Computed values

With DFT (r2SCAN), we obtain for sodium lithium manganese hydride (NaLi3MnH6) [R-3m] a m*_DOS (electrons) of 4.7 m0, a N_c at room temperature of 2.6e+20 per cm³, a separation between the lowest conduction band and the next one of the same spin of 1.05 eV, an effective hole mass of 48 m0, a m*_DOS,h of 33 m0 and a 300 K effective density of valence-band states N_V of 4.8e+21 per cm³.
With r²SCAN+rVV10, we obtain for cesium lanthanum cadmium bromide (CsLaCdBr6) [P-31c] a m*_DOS (electrons) of 1.2 m0, a N_c at room temperature of 3.3e+19 per cm³, an energy distance from the lowest conduction band to the next of 0.00 eV, an effective hole mass of 10 m0, a m*_DOS,h of 10 m0 and a 300 K effective density of valence-band states N_V of 8.1e+20 per cm³.